Computed values

Crystal & Symmetry & System & Method & d$_{NN}$(Rh–Se) at q = +2 [angstrom] & Rh displacement from the ideal lattice site, charge state +2 [angstrom] & d$_{NN}$(Rh–Se) at q = +1 [angstrom] & Rh displacement from the ideal lattice site, charge state +1 [angstrom] & d$_{NN}$(Rh–Se) at q = 0 [angstrom] & Rh displacement from the ideal lattice site, charge state 0 [angstrom] \\
\hline
MgZn$_{3}$Se$_{4}$ & P$\bar{4}$3m & Mg-site Rh, an ordered alloy & r2SCAN meta-GGA & 2.41 & 0.09 & 2.46 & 0.01 & 2.52 & 0.00 \\